Calculated properties

- O12Pb4TiZr3 [Pm]: r2SCAN bulk modulus 126 GPa
- Ge7TaTe16 [I-4]: r2SCAN+rVV10 bulk modulus 18 GPa
- Ag8In7HfTe8Se8 [C2]: r2SCAN+rVV10 bulk modulus 45 GPa
- InS2Tl3 [P3m1]: r2SCAN+rVV10 bulk modulus 20 GPa